First-principles data

r2SCAN+rVV10 fit to orders run on double perovskite ScMn₂SbO₆, transition: Néel finished: Weiss temperature θ from a fit to spin-configuration energies = -130 K, magnon bandwidth W from a fit to the energies of magnetic configurations = 9 meV, magnon velocity from energy mapping = 3.2 km/s